Computed values

Compound & Symmetry & Method & Number of electrons in occupied 5p states per In atom & Number of electrons in occupied 5s states per Te atom & DOS-weighted average of E − E$_{VBM}$ over occupied Te 5s states [eV] & Number of electrons in occupied 5p states per Te atom & DOS-weighted average of E − E$_{VBM}$ over occupied Te 5p states [eV] \\
\hline
ZnScInTe$_3$ & Pnma & r2SCAN+rVV10 & 1.1 & 1.8 & -11.26 & 4.7 & -2.69 \\